Formula  Case  Functional  Remark  Bader charge of Hf (ground state) [e]  Bader charge of Hf (with the core hole, counting its charge) [e]
hydroxyl-covered monoclinic HfO2(-111) with OH densities of 2.3 nm⁻² (terminal) and 2.3 nm⁻² (bridging)  surface Hf atom (bonded to 6 O, and to O of the adsorbate; 1.6 Å below the adsorbate-free surface's top heavy atom) beside the adsorbed product of the step Ru(chd)(CO)3 → Ru(chd)(CO)2* + CO (chd = 1,3-cyclohexadiene), coverage 0.76 per nm²  r2SCAN on r2SCAN+rVV10 geometries  the product may have lower forms  2.68  2.81